Calculated properties

HSE06 run on GaP (gallium phosphide), Ru_Ga defect, spin magnetic moments of 0 and 1 μB in charge states +1 and 0, respectively (remark: such barriers missed their lab check, and real ones can be far lower) finished: nonradiative electron capture barrier in the Marcus approximation, charge state +1 before capture = 1.79 eV, classical barrier for hole capture at charge state 0 (configuration-coordinate diagram) = 0.66 eV, Marcus hole-capture barrier, q = 0 = 0.46 eV